DFT results

Task: estimate the PET-OMAD-S (machine-learned potential) result for HfZrCN [P4/mmm] (remark: without LO-TO splitting).
Answer: highest phonon wavenumber at q = 0 (without LO–TO splitting) 571 1/cm

Task: estimate the GGA-PBEsol result for Cu6GaSn [Pmm2] (+1.6% biaxial strain in the (001) plane).
Answer: strain energy per atom 3.569 meV/atom and mean in-plane stress σ∥ (positive = tensile) 2.851 GPa

Task: estimate the SevenNet-0 (machine-learned potential) result for RhCo3 [Cmc21].
Answer: lowest zone-center optical phonon frequency (negative if imaginary) 102.4 1/cm

Q: What does GGA-PBE give for TiNbAlC [P-3m1] (biaxially strained by +0.75% in the (0001) plane)?
A: The a-axis length is 3.115 Å, the lattice parameter c is 13.81 Å, the crystallographic density Dx is 5.145 g/cm^3, the mean nearest-neighbor separation is 2.338 Å, the minimum distance from Nb to its nearest neighbors is 2.182 Å and the distance from niobium to the furthest atom in its first coordination sphere is 2.182 Å.

Q: What does GGA-PBEsol give for LuMg2 [Fd-3m]?
A: The computed bandgap energy is 0.00 eV.

Q: What does r²SCAN give for ZrWTi2C4 [R-3m]?
A: The computed bandgap energy is 0.00 eV.

Q: What does GGA-PBEsol give for In2Cu [Fm-3m]?
A: The computed bandgap energy is 0.00 eV.

Q: What does HSE06@PBE give for B-Ta2O5?
A: The computed bandgap energy is 5.01 eV.
Experimentally, Ta2O5 (phase not stated) has a band gap of 4.0 eV (approximate).